compound, system, functional, remark, result
"shorted FeCAP made of (001)-oriented Pca21 Hf₀.₅Zr₀.₅O₂ and (111)-oriented, nitrogen-terminated TiN electrodes", "8 cation planes thick, ordered alloy, rock-salt TiN strained to fit the film, abrupt single-domain model, polarization counted from cubic fluorite, with 1 O removed for each outermost cation at its top interface, at the top electrode", PBEsol with a finer k-mesh on r2SCAN+rVV10 geometries, the same calculation in r2SCAN+rVV10 missed its lab check; an electrode reconstructed; includes any change in the interface's bonding, n-type SBH difference between polarization states (away from minus toward the electrode) 1.53 eV
a shorted capacitor of polar (Pca21) Hf0.5Zr0.5O2 (001) between Pt(110) electrodes, "8 cation planes thick, ordered alloy, fcc Pt strained to fit the film, abrupt single-domain model, polarization counted from cubic fluorite", PBEsol with a finer k-mesh on r2SCAN+rVV10 geometries, the same calculation in r2SCAN+rVV10 missed its lab check; the electrode is strained by up to 5.7%; an electrode reconstructed; includes any change in the interface's bonding, n-type SBH difference between polarization states (away from minus toward the electrode) -0.81 eV
wurtzite Al₀.₆₇Sc₀.₃₃N(0001) capacitor with short-circuited Mo(110) electrodes, "8 cation planes thick, ordered alloy with zigzag chains of the rarer cation, bcc Mo strained to fit the film, single domain, with Ti in place of the metal of the electrode's first plane at its top interface, at the bottom electrode", r2SCAN+rVV10, this method missed its lab check; an interface reacted; includes any change in the interface's bonding, n-type SBH difference between polarization states (away from minus toward the electrode) -0.42 eV; effective screening length of the electrodes -0.017 Å
short-circuited W(110)/Hf₀.₅Zr₀.₅O₂(001)/W(110) capacitor with a polar Pca2_1 film, "8 cation planes thick, ordered alloy, bcc W strained to fit the film, abrupt single-domain model, polarization counted from cubic fluorite, with 1/2 O removed for each outermost cation at its top interface, at the bottom electrode", r2SCAN+rVV10, this method missed its lab check; includes any change in the interface's bonding, n-type SBH difference between polarization states (away from minus toward the electrode) -0.58 eV; effective screening length of the electrodes -0.046 Å